First-principles data

Calculations on the etch step (*O)SiF3 + HF(g) + H2O(g) → *OH + H2O(g) + SiF4(g) (HF breaking the last Si-O back bond, with H2O as the proton's relay; once the site has reacted with 2 HF) on amorphous SiO2 with 1.4 × 10¹⁴ free OH groups/cm² (surface Si with pre-reaction bonds to F of 1.56, 1.57 and 1.58 Å and to O of 1.59 Å, of which the 1.59 Å one breaks, lateral cell area 1.45 nm²) with HSE06-D3(BJ)//r2SCAN+rVV10 (remark: not checked against measurements; one patch of a glass that a learned potential made; one site of one small amorphous model; the surface is metastable, as it has a lower form) yield a co-adsorption energy of both molecules before reaction (negative if bound) of -1.22 eV, a reaction energy (from the separated reactants to the separated products) of 0.06 eV, a reaction energy (from the separated reactants to the adsorbed products, before desorption) of -1.07 eV and a desorption energy of both gaseous products of 1.13 eV.
With r2SCAN+rVV10, we obtain for the etch step (*N)3SiF + HF(g) + HF(g) → (*N)2SiF2 + *NH + HF(g) (HF breaking the Si-N back bond, with a second HF as the proton's relay) on amorphous Si3N4 with 4.3 F and 4.3 NH per nm² (at the Si that starts bonded to F at 1.58, N at 1.73, N at 1.77 and N at 1.80 Å, whose 1.80 Å bond breaks, 1.16 nm² cell) (remark: not checked against measurements; one patch of a glass that a learned potential made; one site of one small amorphous model; the surface is metastable, as it has a lower form) a co-adsorption energy of both molecules before reaction (negative if bound) of -1.18 eV.